Simulation summary

- Pd7B3 (P63mc), (10-10) surface: RPBE RPBE-calculated hydrogen adsorption energy ΔE_H* -0.09 eV
- W3MnB4 (Pmm2), (111) surface, slab: large: RPBE RPBE-calculated hydrogen adsorption energy ΔE_H* -0.293 eV
- zinc-blende MgSe (F-43m), (110) surface: RPBE RPBE-calculated hydrogen adsorption energy ΔE_H* 1.92 eV
- V6NiSi (1 0 0) surface (Pm-3): RPBE RPBE-calculated hydrogen adsorption energy ΔE_H* -0.77 eV, RPBE-calculated nitrogen adsorption energy ΔE_N* -2.48 eV, RPBE adsorption energy of H relative to that of N 1.71 eV